{"compound": "Cs2NiPO5H", "space_group": "Cc, No. 9", "method": "DFT-r2SCAN", "E_form [eV/atom]": -1.92}
{"compound": "barium digermanide", "space_group": "C2, No. 5", "method": "DFT-r2SCAN", "E_form [eV/atom]": -0.52}
{"compound": "TlCu2GaSe4", "space_group": "I-42m", "method": "DFT-HSE06", "E_form [eV/atom]": -0.48}
{"compound": "HgRb3CsAs2", "space_group": "P-3m1, No. 164", "method": "r2SCAN+rVV10", "E_form [eV/atom]": -0.50}
{"compound": "Cu4AgLuS4", "space_group": "P2/c, No. 13", "method": "DFT-HSE06", "E_form [eV/atom]": -0.73}
{"compound": "Co4TaHf", "space_group": "F-43m, No. 216", "method": "DFT-r2SCAN", "E_form [eV/atom]": -0.15}
{"compound": "Cs2LuInCl6", "space_group": "I4/m", "method": "r2SCAN+rVV10", "E_form [eV/atom]": -2.24}
{"compound": "Li3PS4", "space_group": "I-42m", "method": "r2SCANh", "E_form [eV/atom]": -1.09}
{"compound": "EuB2O3F2", "space_group": "P321, No. 150", "method": "DFT-r2SCAN", "E_form [eV/atom]": -3.09}
{"compound": "PbTl4O3", "space_group": "P3m1, No. 156", "method": "DFT-r2SCAN", "E_form [eV/atom]": -0.73}
{"compound": "TaLu3O7", "space_group": "Pnma, No. 62", "method": "r2SCANh", "E_form [eV/atom]": -3.67}
{"compound": "HgSrSiS4", "space_group": "Ama2, No. 40", "method": "r2SCAN+rVV10", "E_form [eV/atom]": -1.17}